Computed values

Cl substituting for Al at the coincidence interface of Al3Sc(111) with N-terminated wurtzite AlN(000-1), one solute atom per 1.16 nm², matched at 4:13 surface cells, rotated by 13.9°, AlN strained by 3.2% and 3.2%; DFT-r2SCAN (remark: not checked against measurements; an idealized interface, with no sites tried inside the AlN; the conductor would break within itself first; the fracture surfaces are metastable); bulk-to-free-surface segregation energy of a substitutional solute, bulk Al3Sc to Al3Sc fracture surface (negative ⇒ segregation favoured) -4.47 eV
Ti substituting for Al at the coincidence interface of Al3Sc(111) with Ta-terminated WC-type TaN(0001), one solute atom per 0.87 nm², matched at 1:4 surface cells, rotated by 0°, TaN strained by -1.6% and -1.6%; DFT-r2SCAN (remark: not checked against measurements; an idealized interface, with no sites tried inside the TaN; the host has moments that may be an artifact; the conductor would break within itself first); segregation energy at the TaN fracture surface relative to substitutional solute in bulk Al3Sc (negative if favourable) 0.31 eV